According to r²SCAN ΔSCF on r²SCAN+rVV10 geometries, a C atom (in C6H14N; bonded to H, N and 2 C; one of 2 alike) of the adsorbed product of the step SiH3(NiPr2) → SiH3* + NiPr2* on clean Al(111) surface (coverage 0.91 per nm²) (remark: its lab check passed, but had no case like this; the product may have lower forms) has a C 1s core-level binding energy relative to E_F (calibrated against one experimental peak) of 285.47 eV.
According to r²SCAN+rVV10//rev-vdW-DF2, crystalline SeOF2 (molecular crystal, space group Pca21, 4 formula units per primitive cell) (remark: the same calculation in rev-vdW-DF2 missed its lab check on differences between like compounds; the crystal's bond lengths may be wrong, to judge by measurements) has an electronic energy change on sublimation (no vibrational terms) of 77.0 kJ/mol and a ΔH_subl at T = 298 K of 72.3 kJ/mol.
According to r²SCAN on r²SCAN+rVV10 geometries, an unsupported (010) nanosheet comprising 6 cationic layers of antipolar Pbca-Hf0.5Zr0.5O2 (indexed on a 10.0 × 5.2 × 5.1 Å cell, Hf and Zr in alternate planes, with 2 × (O replaced by 2 F) on each face per 51 Å² cell) (remark: not checked against measurements) has a γ_surf (mean of both faces, relative to the crystal and free HF and H2O at 0 K) of -0.09 J m⁻², an energy with respect to the bulk monoclinic (P21/c) phase and isolated HF and H2O molecules at 0 K of 16.5 meV per cation, an energy of the parent bulk crystal relative to the bulk monoclinic (P21/c) phase of 40.9 meV per cation and an abs(E_vac(top face) − E_vac(bottom face)) of 0.17 eV.
At the r2SCAN level, the Be_C–H_i complex in cubic diamond (carbon) (in its lowest form at each charge) shows a lowest diagonal component of the elastic dipole tensor in its principal axes, for charge state -1 and a Fermi level at the valence band edge (positive if it swells the crystal) of 11.4 eV, a middle principal elastic dipole moment at charge -1, Fermi level at VBM (sign convention: positive expands the crystal) of 18.2 eV and a P_max(q = -1, E_F = E_VBM), largest eigenvalue of the elastic dipole tensor (positive = expansion) of 20.5 eV.
At the LAK on r²SCAN geometries level, an O atom (bonded to 3 Ga at 1.82 to 1.97 Å) in In-Ga-Zn oxide (amorphous, 1:4:1 metal atomic ratio) (defect-free, quenched sample 8) (remark: such values missed their lab check; a learned potential made the glass) shows a ¹⁷O quadrupole coupling constant (C_Q) of 3.80 MHz.
At the HSE06 level, a near-interface Si vacancy in Si3N4/Si(001) (3.8 Å into the Si from interface 1, at a site bonded to 4 Si) (remark: one site in one model; the defect moves or rebonds away from this site; includes a wider rearrangement of the stack; the carrier is trapped on other atoms nearby; not converged with the cell's size; this method missed its lab check) shows a Hubbard U of the defect level, U_eff, with q = +1 as the middle charge state of -0.12 eV.
According to B3LYP-D4/C-PCM, the aqueous cleavage of the Si-N bond of Si(NHSiH3)F2-NHSiH3 (a cluster model of silicon nitride) by OH⁻ with N(CH3)4⁺ (3 further explicit waters, etchant at 1 mol/L, its parts already together, associative path) (remark: this method missed its lab check; ωB97M-V's Si-N barriers are far below those from measured etch rates) has a ΔG at 25 °C from the lower to the upper of the two points defining the ωB97M-V barrier of 48.4 kJ/mol.
According to optB88-vdW//rev-vdW-DF2, the step in which adsorbed cyclo[C(CH3)CH2CH2CH2CH] gives up H to the Al-terminated ZrAl3(110) surface of the D0_23 phase, leaving cyclo[C(CH3)CH2CH2CHCH]* (remark: the same calculation in rev-vdW-DF2 missed its lab check) has a reaction barrier measured from the adsorbed reactant of 1.13 eV and an apparent activation barrier, referenced to the gas-phase reactant of 0.14 eV.